211 MAX phase AlTa₂C by r2SCAN+SOC → enthalpy of formation -0.62 eV atom⁻¹
wurtzstannite CdCu₂GeS₄, uniaxial [001] strain of +1.6%, laterally clamped by r2SCAN meta-GGA → effective mass of electrons 0.14 m_0
CO2 (space group Pbcn) by DFT-LDA (remark: doubtful) → directionally averaged hole effective mass (harmonic mean) 3.482 m_0
Co₆MoTa (space group P6̄m2, no. 187) by DFT (PBEsol) → average volume per atom 11.4 Å³ per atom
Mo₂O₂ICl₇ (space group P1, no. 1), under biaxial strain of -1.5% in the (100) plane by r2SCAN+rVV10 → computed Eg^dir 0.739 eV
Y3Tl (space group Pm-3m), +0.75% biaxial strain in the (111) plane by DFT-LDA (remark: without LO-TO splitting) → highest-frequency Γ mode without LO–TO splitting 178 cm-1
Ni₆TiGe (space group P4/mmm, no. 123) by r2SCAN+rVV10 → enthalpy of formation -0.37 eV atom⁻¹
Ba2BiBr (space group R-3m), -3% biaxial strain in the (0001) plane, other dimensions held by DFT (PBEsol) (remark: doubtful: two programs disagree under PBEsol) → strain energy per atom 15.24 meV/atom